Computed values

When CdGeAs2 (I-42d) is measured, the formation enthalpy is -64.8 kJ/mol. BEEF-vdW predicts that chalcopyrite cadmium germanium arsenide has a formation enthalpy of -0.09 eV atom⁻¹.